When the reaction Ta(NMe2)5 → Ta(NMe2)4* + NMe2* (Ta(NMe2)5 = pentakis(dimethylamido)tantalum) at a full inhibitor layer of aniline (bound by aniline → C6H6N* + ½ H2; 1.9 per nm²), less one molecule per cell, on clean Ru(0001) surface (cell footprint 1.57 nm², gas pressure set to 10 Pa) is calculated with transition-state theory on rev-vdW-DF2//r²SCAN+rVV10 (remark: not checked against measurements; an unconfirmed saddle; the product can fall back, so it assumes a further step that takes 1 s; with estimated vibrations), the log10 of the net turnover frequency in s⁻¹ at 150 °C, neglecting competing reactions is -4.8, the log10 of the net turnover frequency in s⁻¹ at 250 °C, neglecting competing reactions is -7.5 and the log10 of the net turnover frequency in s⁻¹ at 350 °C, neglecting competing reactions is -9.4.
When a 5-layer stack of WS2 in AbA CaC AbA BcB CbC stacking (sites labeled bottom to top, uppercase for anions and lowercase for cations) is calculated with rev-vdW-DF2 (remark: not checked against measurements), the average electrostatic potential at the atoms of layer 2 relative to those of layer 1 (layers numbered from the bottom) is 68.5 mV, the average electrostatic potential at the atoms of layer 3 relative to those of layer 2 (layers numbered from the bottom) is -60.7 mV, the average electrostatic potential at the atoms of layer 4 relative to those of layer 3 (layers numbered from the bottom) is -61.3 mV and the average electrostatic potential at the atoms of layer 5 relative to those of layer 4 (layers numbered from the bottom) is -8.9 mV.
We ran PBEsol on HSE06 geometries on Hf-site Fe (Fe_Hf) in m-hafnium oxide (charge -1, spin 5/2, about C1 symmetry, nucleus: O with 1 Fe at 1.97 Å and 2 Hf at 2.05 to 2.11 Å, 1.97 Å from the atom with the most spin) and found that its ¹⁷O Fermi contact term is -12.8 MHz, its anisotropic part b of the ¹⁷O hyperfine interaction (A∥ = a_iso + 2b) is -2.15 MHz, its ¹⁷O quadrupolar coupling constant CQ is -1.91 MHz and its spin-up minus spin-down electron count in the atom's Voronoi cell is 0.177 electrons.
When a superlattice of alternating rutile TiO2 and ZrO2 layers in the (110) orientation (single-domain P-1 phase at 0 K, repeating sequence of 2 and 2 cation layers, strain clamped at the stress-free state, undistorted rutile axes with a ≤ b) is calculated with r²SCAN+rVV10 with PBEsol's Born charges and ε∞ (remark: this method missed its lab check; undoped rutile TiO2 comes out much too soft), the ⟨εs⟩ is 51.0, the static permittivity ε⊥ perpendicular to the layers is 51.2, the static εr (E ∥ a) is 37.2, the b-axis static dielectric constant is 39.6 and the zero-frequency relative permittivity for E ∥ c is 76.2.
We ran r²SCAN-D4/SMD//B3LYP-D4 on the aqueous cleavage of the Si-N bond of Si(OSi(OH)3)(OH)2-NHSiH3 (a cluster model of nitride with silica on it) by water (helped by H3PO4) (3 additional explicit water molecules, 1 M etchant, associative pathway, not the lowest path found) (remark: this method missed its lab check; ωB97M-V's Si-N barriers are far below those from measured etch rates) and found that its Gibbs energy of activation at 25 °C taken as the largest increase from the reactants or any preceding minimum is 30.7 kJ mol⁻¹.
When Mg-doped orthorhombic Pbcn Hf0.5Zr0.5O2 with 3.12% of cation sites doped and charge-compensating O vacancies on 1.56% of O sites (fully relaxed, single Zr16Hf15MgO63 SQS) is calculated with GGA-PBEsol (remark: not checked against measurements), the energy difference from the polar Pca2_1 phase, E − E(Pca2_1) is 96.9 meV per formula unit.
We ran DD-PBE0 on N on O's site in amorphous In2O3 (remark: a learned potential made the glass; not checked against measurements, and a related check on crystals missed; the sites that gave a value needn't be typical) and found that its standard deviation over sites of the reaction energy for filling the O vacancy from ½N2 (charge 0 when empty, -1 when filled, Fermi level at the CBM) is 0.36 eV and its standard deviation over sites of the reaction energy for filling the O vacancy from ½N2 (charge +2 when empty, -1 when filled, Fermi level at the CBM) is 0.76 eV.
We ran PW6B95-D3(BJ) on a saddle from the learned potential OrbMol-v2 on gas-phase ligand exchange between In(CH3)3 and Zn(C2H5)2 to form In(C2H5)(CH3)2 and Zn(C2H5)(CH3) (remark: not checked against measurements; DFT didn't confirm this saddle) and found that its singlet TS electronic energy with respect to the isolated reactants is -21.0 kJ mol⁻¹.
When a Pca2_1 Hf0.5Zr0.5O2 (101) slab in vacuum (8 cation layers) (c as the polar axis, Hf layers alternating with Zr layers, each surface carrying 5 adsorbed H2O per 37 Å²) is calculated with PBEsol on r²SCAN+rVV10 geometries (remark: the same calculation in r2SCAN+rVV10 missed its lab check; includes the effect of the field from its faces' net charge), the average adsorption energy E_ads per H2O molecule, referenced to the clean slab (negative if favourable) is -1.191 eV.
When an ordered monolayer of the carboxylic acid C7H6O2 (R-COOH → RCOO* + ½ H2, R = phenyl) on bare Co(0001) surface is calculated with r²SCAN+rVV10 on rev-vdW-DF2 geometries (remark: not checked against measurements; a small difference, which magnifies errors), the grafting energy per additional molecule between grafting densities of 3.17 and 3.81 nm⁻² (negative = favourable) is -1.9 eV and the grafting energy per additional molecule between grafting densities of 3.81 and 4.76 nm⁻² (negative = favourable) is -2.1 eV.
We ran r²SCAN on HSE06 geometries on interstitial N next to interstitial O in 4H-SiC [P63mc] (4H polytype, charge +2, spin 1/2, about Cs symmetry, nucleus: C with 1 N at 1.43 Å, 1 O at 1.43 Å and 2 Si at 1.90 Å, 1.43 Å from the atom with the most spin) (remark: in a test radical the isotropic part was over 25% off the all-electron value) and found that its ¹³C isotropic hyperfine parameter a_iso is -6.64 MHz and its dipolar part of the ¹³C hyperfine interaction, (A∥ − A_iso)/2 is 12.5 MHz.
When Ca on Zn's site in ZnInGaO4 [R3m] (ordered model, neutral) is calculated with GGA-PBEsol (remark: its small supercell probably lowers the symmetry), the d(Ca–O) to the closest O atom is 2.15 Å, the k_stretch(Ca–O) for the nearest O is 7.0 eV/Å², the distance from Ca to each of its 2nd to 4th closest O neighbours is 2.19 Å, the k_stretch(Ca–O) for the 2nd–4th closest O atoms to Ca is 6.2 eV/Å², the d(Ca–O) for the 5th nearest O atom is 2.41 Å and the k_stretch(Ca–O) for the 5th nearest O is 1.3 eV/Å².
When MoCl5 adsorbed on a full inhibitor layer of benzotriazole (bound by benzotriazole + NH2* → C6H4N3* + NH3; 3.4 per nm²) on amorphous Si3N4 surface with 4.3 NH2 nm⁻² and 4.3 NH nm⁻² (1.16 nm² supercell) is calculated with transition-state theory on optB88-vdW//r²SCAN+rVV10 (remark: not checked against measurements; one patch of a glass that a learned potential made; the slab has a lower form; with estimated vibrations), the activation energy of non-dissociative desorption at 400 °C (Arrhenius) is 0.78 eV, the lg(k_des/s⁻¹), molecular desorption, T = 250 °C is 9.0, the lg(k_des/s⁻¹), molecular desorption, T = 400 °C is 10.7 and the lg(k_des/s⁻¹), molecular desorption, T = 550 °C is 11.8.
When an O atom (bonded to 3 Ga at 1.90 to 1.96 Å) in a-In-Ga-O (cation ratio In:Ga = 1:1) (quenched, defect-free, sample ID 2) is calculated with LAK on r²SCAN geometries (remark: such values missed their lab check; a learned potential made the glass), the ¹⁷O NMR quadrupolar coupling parameter C_Q is 3.96 MHz.
We ran CCSD(T)//ωB97X-D3(BJ) on BCl⁻ formation through loss of neutral OH in DEA to gaseous BCl(OH) (remark: not checked against measurements) and found that its thermochemical onset at 0 K is 4.60 eV.
We ran TASK on r²SCAN geometries on heavily antimony-doped SiGe (F-43m, 1.5×10²¹ dopant atoms/cm³ on 6.25% of the silicon sites) (ordered alloy, periodically repeated neutral dopants, lattice constants fixed at the undoped r2SCAN values, no SOC) (remark: the same calculation in HSE06 missed its lab check) and found that its calculated band gap change of the undoped host at the same electron concentration in a jellium background is -0.048 eV.
When monoclinic P21/c HfO2 with 6.25% cation-site Sc doping and 1.56% of O sites vacant for charge compensation (on a (001) polar-phase template at -2% epitaxial strain, in its own energetically favored orientation, one Hf30Sc2O63 quasirandom configuration) is calculated with r²SCAN+rVV10, the CN_eff(Sc) is 6.0, the mean bond length of scandium atoms is 2.103 Å, the CN_eff(Hf) is 6.6, the mean bond length of hafnium atoms is 2.104 Å, the CN_eff(O) is 3.4 and the mean bond length of oxygen atoms is 2.104 Å.
When interstitial B in zinc-blende SiGe [F-43m] (an ordered alloy, net spin 0 μB at charge +1 and 1 μB at charge 0, in a metastable form at charge 0) is calculated with r²SCAN (remark: one charge is never the lowest (negative U)), the mass-weighted lattice relaxation ΔQ between the +1 and 0 charge states is 1.86 amu^½ Å and the largest single-atom relaxation between charge states +1 and 0 is 0.23 Å.
We ran rev-vdW-DF2 on NH3 adsorbed on the Rh(111) surface with 1.9 preadsorbed EtCp ligands per nm² (surface cell area 1.57 nm²) (remark: this method missed its lab check on clean surfaces; the clean surface's cell may differ in width) and found that its change in adsorption energy relative to the clean surface (positive = weaker binding) is 0.43 eV.
We ran ωB97M-V//ωB97X-D3(BJ) on the gas-phase dissociation Ir(NMe2)2⁻ → Ir(NMe2)⁻ + NMe2 (remark: not checked against measurements) and found that its ΔE_diss(0 K) is 3.51 eV.
When a pair of neutral K and I atoms in vacuum (lowest state found, E(AB) − E(A) − E(B)) is calculated with scalar-relativistic CCSD(T) (remark: not checked against measurements), the interaction energy at a separation of 2.6 Å is -2.724 eV.
We ran ωB97M-V/SMD//B3LYP-D4 on the first transition state in the aqueous cleavage of the Si-O bond of Si(OH)3-OSiH3 (a cluster model of SiO2) by F⁻ (4 further explicit waters, etchant at 1 mol/L, associative path; at this point: Si-F forms) and found that its Wiberg index of the scissile Si–O bond to the leaving group is 0.64, its IAO partial charge of the central Si is 1.90 e, its IAO charge on the leaving O is -1.03 e and its Wiberg index of the developing Si···F bond is 0.23.
When the C49 ZrSi2(001) / 7.3 O atoms per nm² / C49 ZrSi2(001) junction (listed from the bottom up, close-packed rows parallel) is calculated with RPBE (remark: the same calculation in r2SCAN missed its lab check; an idealized interface; the parted faces rebuild; a lower structure may exist), the minimum work of separation is 0.79 J/m².
When Hf0.5Zr0.5O2, tetragonal, S.G. P42/nmc, 12.5% of cation sites occupied by Ti (fully relaxed, single Hf14Zr14Ti4O64 SQS) is calculated with r²SCAN+rVV10 (remark: the tetragonal cell is distorted, and is tetragonal only on average), the CN_eff(Ti) is 4.8, the mean bond length of titanium atoms is 1.914 Å, the CN_eff(Hf) is 6.3, the mean bond length of hafnium atoms is 2.118 Å, the CN_eff(Zr) is 6.5 and the mean bond length of zirconium atoms is 2.141 Å.